| Crystal | Case | Functional | Remark | Result |
|---|---|---|---|---|
| reaction cyclo[CH2CH2CH2CHCH]* → cyclo[CH2CH2CHCHCH]* + H* on Mo/N-terminated β-Mo2N(001) | - | harmonic transition-state theory on r2SCAN+rVV10//rev-vdW-DF2 | the same calculation in rev-vdW-DF2 missed its lab check on barriers | log10 of the forward rate coefficient in s⁻¹ at 200 °C 10.3; log10 of the forward rate coefficient in s⁻¹ at 300 °C 10.7; log10 of the forward rate coefficient in s⁻¹ at 400 °C 11.0; log10 of the reverse rate constant in s⁻¹ at 300 °C, per site at unit coverages 5.8; log10 of the reactive sticking coefficient at 300 °C 0.0 |
| reaction Ru(EtCp)2* + H* → Ru(EtCp)* + EtCpH* on Al-terminated RuAl(100) precovered with 13.6 H per nm² | 1.61 nm² cell, EtCpH: 1-ethylcyclopentadiene | harmonic transition-state theory on rev-vdW-DF2 | this method missed its lab check on clean surfaces' barriers; only an estimate, as no saddle converged; may be too fast, as any rise to the separated fragments isn't counted | log10 of the forward rate constant in s⁻¹ at 200 °C, per site at unit coverages -5.0; log10 of the forward rate constant in s⁻¹ at 300 °C, per site at unit coverages -2.1; log10 of the forward rate constant in s⁻¹ at 400 °C, per site at unit coverages 0.0 |
| the reaction Pt(CH2)(CH3)(cod)* → Pt(CH3)(cod)* + CH2* on Pt(111) | cod: 1,5-cyclooctadiene | harmonic transition-state theory on optB88-vdW//rev-vdW-DF2 | the same calculation in rev-vdW-DF2 missed its lab check on barriers; an adsorbate's ring lies on the surface, and has nearly left its metal | log10 of the forward rate coefficient in s⁻¹ at 200 °C 9.5; log10 of the forward rate coefficient in s⁻¹ at 300 °C 10.2; log10 of the forward rate coefficient in s⁻¹ at 400 °C 10.7 |
| reaction Al(N(CH3)2)Cl* → AlCl* + N(CH3)2* on Al/Cu-terminated η2-CuAl(001) (axes b < c < a) | - | harmonic transition-state theory on optB88-vdW//rev-vdW-DF2 | the same calculation in rev-vdW-DF2 missed its lab check on barriers | log10 of the forward rate coefficient in s⁻¹ at 200 °C 1.6; log10 of the forward rate coefficient in s⁻¹ at 300 °C 3.8; log10 of the forward rate coefficient in s⁻¹ at 400 °C 5.4; log10 of the reverse rate constant in s⁻¹ at 300 °C, per site at unit coverages 8.5 |
| the reaction TiCl* → Ti* + Cl* on Al-terminated Al3Ti(110) precovered with 10.7 C per nm² | 1.4 nm² cell | harmonic transition-state theory on r2SCAN+rVV10//rev-vdW-DF2 | the same calculation in rev-vdW-DF2 missed its lab check on clean surfaces' barriers; the surface itself rearranges; an adsorbed state may be short-lived; the layer has a lower arrangement that the search missed; may include a further rebuilding of the surface | log10 of the forward rate coefficient in s⁻¹ at 200 °C 9.4; log10 of the forward rate coefficient in s⁻¹ at 300 °C 10.0; log10 of the forward rate coefficient in s⁻¹ at 400 °C 10.3 |
| CH3CH2I(ads) → C2H5(ads) + I(ads) on Mo(110) at a CO precoverage of 10.7 nm⁻² | in-plane cell area 1.12 nm² | harmonic transition-state theory on rev-vdW-DF2 | this method missed its lab check on clean surfaces' barriers | log10 of the forward rate coefficient in s⁻¹ at 200 °C 3.0; log10 of the forward rate coefficient in s⁻¹ at 300 °C 4.7; log10 of the forward rate coefficient in s⁻¹ at 400 °C 6.0; log10 of the reverse rate constant in s⁻¹ at 300 °C, per site at unit coverages -2.9; common logarithm of the reaction probability per surface collision from the gas phase at 300 °C, layer blocking not included -8.9 |
| step Si2H6* + I* → SiH3SiH2* + HI* on Si-terminated NbSi2(10-12) at a pre-existing I coverage of 5.2 per nm² | in-plane cell area 1.53 nm² | harmonic transition-state theory on RPBE//rev-vdW-DF2 | the surface itself rearranges; an adsorbed state may be short-lived; the barrier may be too high, as the path starts above the reactants' lowest state; the layer rearranges into a higher form than its reference, and a lower one may exist | log10 of the forward rate constant in s⁻¹ at 200 °C, per site at unit coverages -24.6; log10 of the forward rate constant in s⁻¹ at 300 °C, per site at unit coverages -18.2; log10 of the forward rate constant in s⁻¹ at 400 °C, per site at unit coverages -13.7 |
| Ta(NH2)I4* → Ta(NH2)I3* + I* on the N-terminated ε-TaN(10-11) surface | - | harmonic transition-state theory on r2SCAN+rVV10//rev-vdW-DF2 | the same calculation in rev-vdW-DF2 missed its lab check on barriers | log10 of the forward rate coefficient in s⁻¹ at 200 °C 11.7; log10 of the forward rate coefficient in s⁻¹ at 300 °C 11.8; log10 of the forward rate coefficient in s⁻¹ at 400 °C 11.9; log10 of the reverse rate constant in s⁻¹ at 300 °C, per site at unit coverages -0.3 |
| reaction Hf(cyclo[CCHCHCHCH])CpCl* → Hf(cyclo[CCHCHCHCH])(Cp)* + Cl* on Hf/N-terminated HfN(100) | - | harmonic transition-state theory on rev-vdW-DF2 | this method missed its lab check on barriers | log10 of the forward rate coefficient in s⁻¹ at 200 °C 1.2; log10 of the forward rate coefficient in s⁻¹ at 300 °C 3.1; log10 of the forward rate coefficient in s⁻¹ at 400 °C 4.5; log10 of the reverse rate constant in s⁻¹ at 300 °C, per site at unit coverages 5.7 |
| reaction Ni(CH2CHCH2)(Cp)* → Ni(Cp)* + CH2CHCH2* on Ni/Si-terminated NiSi(111) precovered with 1.9 (Cp) per nm² | in-plane cell area 1.54 nm² | harmonic transition-state theory on rev-vdW-DF2 | this method missed its lab check on clean surfaces' barriers; DFT didn't follow the whole path; may be too fast, as any rise to the separated fragments isn't counted | log10 of the forward rate coefficient in s⁻¹ at 200 °C 10.4; log10 of the forward rate coefficient in s⁻¹ at 300 °C 11.0; log10 of the forward rate coefficient in s⁻¹ at 400 °C 11.3; common logarithm of the reaction probability per surface collision from the gas phase at 300 °C, layer blocking not included 0.0 |
| surface reaction CCHCHCHCO_ads → CCHCHCHC_ads + O_ads on single-crystal Ir(100) | - | harmonic transition-state theory on rev-vdW-DF2 | this method missed its lab check on barriers | log10 of the forward rate coefficient in s⁻¹ at 200 °C 5.7; log10 of the forward rate coefficient in s⁻¹ at 300 °C 6.9; log10 of the forward rate coefficient in s⁻¹ at 400 °C 7.8; log10 of the reverse rate constant in s⁻¹ at 300 °C, per site at unit coverages 6.8 |
| splitting of chemisorbed C2H5 into adsorbed C2H4 and a hydrogen adatom on Al-terminated NiAl(100) | - | harmonic transition-state theory on optB88-vdW//rev-vdW-DF2 | the same calculation in rev-vdW-DF2 missed its lab check on barriers | log10 of the forward rate coefficient in s⁻¹ at 200 °C 2.3; log10 of the forward rate coefficient in s⁻¹ at 300 °C 4.0; log10 of the forward rate coefficient in s⁻¹ at 400 °C 5.1; log10 of the reverse rate constant in s⁻¹ at 300 °C, per site at unit coverages -0.5 |